DFT results

With r²SCAN+rVV10, we obtain for a surface O atom (bonded to H and Si, and to Al of the adsorbate; level with the adsorbate-free surface's top heavy atom) beside the adsorbed product of the step O-AlCl2* + NH3 → O-AlCl(NH2)* + HCl (earlier: AlCl3 monomer binds at O-H and loses Cl as HCl) on OH-terminated α-cristobalite SiO2(101) bearing 4.9 single Si–OH groups per square nanometer (surface coverage 0.61 nm⁻²) (remark: the product may have lower forms) an O-H bond distance of 0.97 Å, an O-Si bond distance of 1.70 Å and a length of the O-Al bond to the adsorbed species of 1.93 Å.